Simulation summary

With r2SCAN+rVV10, we obtain for a C atom (bonded to 3 H and N; C-N 1.41 Å; one of 2 alike) of intact adsorbed SiMe2(NMe2)2 on O(2×2)/Ru(0001) surface with hcp-site O at 1/4 ML coverage (coverage 0.99 per nm²) a shortest bond length C-H of 1.09 Å, a longest bond length C-H of 1.16 Å and a height above the adsorbate-free surface's top heavy atom of 1.8 Å. Calculations on a C atom (bonded to 3 H and Al; one of 2 alike) of intact adsorbed AlMe2Cl on α-quartz SiO2(0001) with 9.7 geminal silanols per nm² (coverage 0.70 per nm²) with r2SCAN+rVV10 yield a shortest bond length C-H of 1.09 Å, a longest bond length C-H of 1.10 Å, a bond length C-Al of 1.95 Å and a height above the adsorbate-free surface's top heavy atom of 2.7 Å. Calculations on a C atom (bonded to 3 H and B; one of 3 alike) of intact adsorbed BMe3 on hydroxylated (0001) surface of α-Al2O3 with a bridging OH density of 15.3 nm⁻² (coverage 0.73 per nm²) with r2SCAN+rVV10 yield a shortest bond length C-H of 1.09 Å, a longest bond length C-H of 1.10 Å, a bond length C-B of 1.62 Å and a height above the adsorbate-free surface's top heavy atom of 2.5 Å. Calculations on a C atom (bonded to 3 H and C) of intact adsorbed EtCOOH on bare W(110) surface (coverage 0.88 per nm²) with r2SCAN+rVV10 yield a shortest bond length C-H of 1.09 Å, a longest bond length C-H of 1.10 Å, a bond length C-C of 1.52 Å and a height above the adsorbate-free surface's top heavy atom of 3.5 Å. With r2SCAN+rVV10, we obtain for a C atom (in C9H24HfN3; bonded to 2 H, N and C; one of 3 alike) of the adsorbed product of the step O-H* + Hf(NEtMe)4 → O-Hf(NEtMe)3* + HNEtMe on hydroxylated monoclinic HfO2(-111) surface (2.3 terminal OH/nm², 2.3 bridging OH/nm²) (coverage 0.76 per nm²) (remark: the product may have lower forms) a shortest bond length C-H of 1.09 Å, a longest bond length C-H of 1.10 Å, a bond length C-N of 1.48 Å, a bond length C-C of 1.52 Å and a height above the adsorbate-free surface's top heavy atom of 1.3 Å. With r2SCAN+rVV10, we obtain for a C atom (bonded to 3 H and Si; one of 3 alike) of intact adsorbed SiMe3(NMe2) on bare Ir(111) surface (coverage 0.98 per nm²) a shortest bond length C-H of 1.09 Å, a longest bond length C-H of 1.10 Å, a bond length C-Si of 1.86 Å and a height above the adsorbate-free surface's top heavy atom of 3.3 Å. With r2SCAN+rVV10, we obtain for a C atom (in C4H12NSi; bonded to 2 H, N and C; one of 2 alike) of the adsorbed product of the step Si-H* + SiH2(NEt2)2 → Si-SiH2(NEt2)* + HNEt2 on H-terminated Si(100)-(2×1) (one H per dimer atom) (coverage 0.85 per nm²) (remark: the product may have lower forms) a shortest bond length C-H of 1.09 Å, a longest bond length C-H of 1.10 Å, a bond length C-N of 1.46 Å, a bond length C-C of 1.53 Å and a height above the adsorbate-free surface's top heavy atom of 4.2 Å. With r2SCAN+rVV10, we obtain for a C atom (bonded to 3 H and N; 2.8 Å above the adsorbate-free surface's top heavy atom; one of 4 alike) of intact adsorbed Sn(NMe2)4 on bare Mo(110) surface (coverage 0.89 per nm²) (remark: at best metastable, as a reacted form is lower) a shortest bond length C-H of 1.10 Å, a longest bond length C-H of 1.11 Å and a bond length C-N of 1.45 Å. With r2SCAN+rVV10, we obtain for a C atom (in C2H5S; bonded to 2 H, C and S) of reacted EtSH (split into C2H5S (on Si) and H (on Si)) on bare NiSi(010), in the setting Pnma, whose b is the shortest axis (coverage 0.89 per nm²) (remark: the thin slab distorts; the surface is metastable, as it has a lower form; other products may be lower) a shortest bond length C-H of 1.09 Å, a longest bond length C-H of 1.10 Å, a bond length C-C of 1.51 Å, a bond length C-S of 1.83 Å and a height above the adsorbate-free surface's top heavy atom of 2.7 Å. Calculations on a C atom (bonded to 3 H and C; one of 2 alike) of intact adsorbed acetylacetone (enol) on bare Al(111) surface (coverage 0.91 per nm²) with r2SCAN+rVV10 yield a shortest bond length C-H of 1.09 Å, a longest bond length C-H of 1.10 Å, a bond length C-C of 1.49 Å and a height above the adsorbate-free surface's top heavy atom of 3.7 Å. Calculations on a C atom (bonded to 3 H and N; one of 4 alike) of gaseous tetrakis(ethylmethylamido)hafnium (Hf(NEtMe)4) (isolated molecule) with r2SCAN+rVV10 yield a shortest bond length C-H of 1.09 Å, a longest bond length C-H of 1.10 Å and a bond length C-N of 1.45 Å. Calculations on a C atom (in C9H10O2Ru; bonded to 3 H and C) of reacted RuCpEt(CO)2 (inserted into a surface Si-N bond) on amorphous Si3N4 bearing 4.3 NH2 groups and 4.3 NH groups per square nanometer (coverage 0.86 per nm²) with r2SCAN+rVV10 (remark: one small patch, and a learned potential made the glass; the surface is metastable, as it has a lower form; other products may be lower) yield a shortest bond length C-H of 1.09 Å, a longest bond length C-H of 1.10 Å, a bond length C-C of 1.52 Å and a height above the adsorbate-free surface's top heavy atom of 2.3 Å. Calculations on a C atom (in C6H18HfN3; bonded to 3 H and N; C-N 1.47 Å) of the adsorbed product of the step O-H* + Hf(NMe2)4 → O-Hf(NMe2)3* + HNMe2 on amorphous InGaZnO4 with 6.9 OH groups/nm² (coverage 0.86 per nm²) with r2SCAN+rVV10 (remark: one small patch, and a learned potential made the glass; the surface is metastable, as it has a lower form; the product may have lower forms) yield a shortest bond length C-H of 1.09 Å, a longest bond length C-H of 1.10 Å and a height above the adsorbate-free surface's top heavy atom of 1.4 Å. Calculations on a C atom (in C8H12Pt; bonded to 3 H and C) of reacted Pt(MeCp)Me3 (split into C8H12Pt (on Al and Ru), CH3 (on Al and Ru) and H (on Ru)) on pristine RuAl(110) (coverage 1.00 per nm²) with r2SCAN+rVV10 (remark: other products may be lower) yield a shortest bond length C-H of 1.09 Å, a longest bond length C-H of 1.13 Å, a bond length C-C of 1.48 Å and a height above the adsorbate-free surface's top heavy atom of 2.8 Å. Calculations on a C atom (in C4H10Ga; bonded to 2 H, C and Ga; one of 2 alike) of reacted GaEt3 (split into C4H10Ga (on Co) and C2H5 (on Co)) on bare Co(0001) surface (coverage 1.19 per nm²) with r2SCAN+rVV10 (remark: other products may be lower) yield a shortest bond length C-H of 1.09 Å, a longest bond length C-H of 1.10 Å, a bond length C-C of 1.53 Å, a bond length C-Ga of 2.01 Å and a height above the adsorbate-free surface's top heavy atom of 3.2 Å. Calculations on a C atom (in C3H7Cl2Si; bonded to 2 H, C and Si) of reacted Si(nPr)Cl3 (split into C3H7Cl2Si (on O and Zr) and Cl (on Zr)) on hydroxylated (-111) face of monoclinic-phase ZrO2 bearing 4.5 bridging OH groups per square nanometer (coverage 0.75 per nm²) with r2SCAN+rVV10 (remark: other products may be lower) yield a shortest bond length C-H of 1.09 Å, a longest bond length C-H of 1.10 Å, a bond length C-C of 1.53 Å, a bond length C-Si of 1.89 Å and a height above the adsorbate-free surface's top heavy atom of 2.8 Å. Calculations on a C atom (in C3H9GeO3; bonded to 3 H and O; one of 3 alike) of reacted Ge(OMe)4 (split into C3H9GeO3 (on Cu) and CH3O (on Cu)) on bare Cu(111) surface (coverage 1.14 per nm²) with r2SCAN+rVV10 (remark: other products may be lower) yield a shortest bond length C-H of 1.09 Å, a longest bond length C-H of 1.10 Å, a bond length C-O of 1.42 Å and a height above the adsorbate-free surface's top heavy atom of 4.1 Å. With r2SCAN+rVV10, we obtain for a C atom (in C2H6N; bonded to 3 H and N; C-N 1.45 Å) of the adsorbed product of the step Hf(NMe2)4 → Hf(NMe2)3* + NMe2* on clean wz-ZnO(10-10) surface (coverage 0.75 per nm²) (remark: the product may have lower forms) a shortest bond length C-H of 1.09 Å, a longest bond length C-H of 1.10 Å and a height above the adsorbate-free surface's top heavy atom of 2.6 Å. With r2SCAN+rVV10, we obtain for a C atom (in C3H9Si; bonded to 3 H and Si; one of 3 alike) of the adsorbed product of the step O-H* + SiMe3(NMe2) → O-SiMe3* + HNMe2 on hydroxylated hexagonal La2O3(0001), with 10.0 OH per nm² (coverage 0.83 per nm²) (remark: one of several forms of this termination; the surface is metastable, as it has a lower form; the product may have lower forms) a shortest bond length C-H of 1.09 Å, a longest bond length C-H of 1.10 Å, a bond length C-Si of 1.88 Å and a height above the adsorbate-free surface's top heavy atom of 1.7 Å. Calculations on a C atom (bonded to 2 H, N and C; one of 4 alike) of intact adsorbed SiH2(NEt2)2 on clean C54-TiSi2(001) (coverage 0.64 per nm²) with r2SCAN+rVV10 (remark: the thin slab distorts; the surface is metastable, as it has a lower form; partly dissociated, with a bond stretched by over 18%) yield a shortest bond length C-H of 1.09 Å, a longest bond length C-H of 1.10 Å, a bond length C-N of 1.49 Å, a bond length C-C of 1.52 Å and a height above the adsorbate-free surface's top heavy atom of 3.1 Å. With r2SCAN+rVV10, we obtain for a C atom (in C5H9N2, which has no bond to the surface; bonded to 3 H and N; one of 2 alike) of reacted 1,3-dimethylimidazol-2-ylidene (turned into C5H9N2 (with H from the slab, with no bond to the surface)) on H-terminated Si0.5Ge0.5(100)-(2×1) (one H per dimer atom) (coverage 0.82 per nm²) (remark: one random arrangement of the alloy; other products may be lower) a shortest bond length C-H of 1.09 Å, a longest bond length C-H of 1.10 Å, a bond length C-N of 1.44 Å and a height above the adsorbate-free surface's top heavy atom of 2.2 Å. Calculations on a C atom (in CH3O; bonded to 3 H and O) of reacted MeOH (split into CH3O (on Ga) and H (on N)) on pristine GaN(10-10) (coverage 1.01 per nm²) with r2SCAN+rVV10 (remark: other products may be lower) yield a shortest bond length C-H of 1.09 Å, a longest bond length C-H of 1.10 Å, a bond length C-O of 1.41 Å and a height above the adsorbate-free surface's top heavy atom of 2.6 Å. With r2SCAN+rVV10, we obtain for a C atom (bonded to 2 H, O and C) of intact adsorbed EtOH on pristine TiN(100) (coverage 0.86 per nm²) a shortest bond length C-H of 1.09 Å, a longest bond length C-H of 1.10 Å, a bond length C-O of 1.44 Å, a bond length C-C of 1.51 Å and a height above the adsorbate-free surface's top heavy atom of 3.1 Å.